DFT results

Q: What does r²SCAN give for monoclinic intermetallic RhPtCu2 in C2/m?
A: The 4d-projected electron count per Rh site in the occupied bands is 8.4, the occupied Rh 4d band centre relative to EF is -2.49 eV, the 5d-projected electron count per Pt site in the occupied bands is 9.0, the occupied Pt 5d band centre relative to EF is -3.58 eV, the 3d-projected electron count per Cu site in the occupied bands is 9.7 and the occupied Cu 3d band centre relative to EF is -2.43 eV.

Task: estimate the HSE06 result for monoclinic cesium bismuth iron chloride CsBiFeCl6 in C2.
Answer: calculated smallest direct gap 3.81 eV and bandgap calculated with spin–orbit coupling (SOC) 3.10 eV

Q: What does r²SCAN give for rhombohedral Y8Ge3SeS4 in R-3m?
A: The unscreened plasma frequency is 3.63 eV, the square root of the mean-square Fermi velocity is 7.34 ×10⁵ m/s, the interconnect figure of merit ρλ is 27.4 ×10⁻¹⁶ Ω m², the smallest principal plasma frequency is 3.63 eV, the largest principal value of ωp is 3.65 eV and the resistivity × MFP along the best axis is 27.3 ×10⁻¹⁶ Ω m².

Task: estimate the r²SCAN result for tetragonal barium neodymium scandium oxide BaNd2Sc2O7 in P42/mnm.
Answer: effective mass of conduction electrons within the a–b plane 0.56 mₑ and electron effective mass along c 16 mₑ

Task: estimate the r²SCAN result for orthorhombic intermetallic V2FeRh in Pmma.
Answer: average Bader volume per V atom 10.3 Å3, average Bader volume per Fe atom 14.4 Å3 and average Bader volume per Rh atom 18.0 Å3

Task: estimate the r²SCAN result for hexagonal Sc3RhPdPtGa3 in P-6.
Answer: mean Bader charge on scandium atoms 1.61 e, mean Bader charge on rhodium atoms -1.20 e, mean Bader charge on palladium atoms -1.45 e, mean Bader charge on platinum atoms -1.85 e and mean Bader charge on gallium atoms -0.11 e

Task: estimate the r²SCAN+rVV10 result for tetragonal intermetallic SrMg2Bi2 in I4/mmm.
Answer: magnitude of CQ(Mg) 1.62 MHz, highest ν_NQR(Mg) 0.487 MHz, Vzz(Bi) 17.5 ×10²¹ V/m², electric field gradient asymmetry η at the bismuth nucleus 0.00, magnitude of CQ(Bi) 178 MHz and highest ν_NQR(Bi) 29.7 MHz

Task: estimate the r²SCAN+rVV10 result for Ag2SnTe2 in C2/c.
Answer: average volume per atom 28.5 Å3/atom

Task: estimate the r²SCAN result for tetragonal intermetallic CeCoIn5 in P4/mmm.
Answer: dNN(Co–In) 2.72 angstrom, distance between nearest indium atoms 2.86 angstrom and dNN(Ce–In) 3.28 angstrom

Task: estimate the r²SCAN result for monoclinic intermetallic Ba2Zn3Al in Cm.
Answer: mean Bader charge on barium atoms 1.13 e, mean Bader charge on zinc atoms -0.76 e and mean Bader charge on aluminum atoms 0.01 e

Task: estimate the r²SCAN+U result for KWO(P2O7) in P21/c.
Answer: valence-band effective DOS at room temperature 5.4e+20 cm⁻³, separation of the two highest valence bands in the VBM spin channel 0.00 eV and splitting between the highest spin-up and highest spin-down valence states 1.88 eV

Task: estimate the r²SCAN shifted to the HSE06 gap + spin-orbit coupling result for monoclinic BiSI in P21/m.
Answer: calculated absorption threshold measured from the band-gap energy 0.21 eV, direct absorption onset at α = 10 μm⁻¹ 1.89 eV, direct optical absorption coefficient α at λ = 589 nm 18 per μm and theoretical maximum power conversion efficiency of a 0.5 μm thick solar cell from direct absorption 25.8 %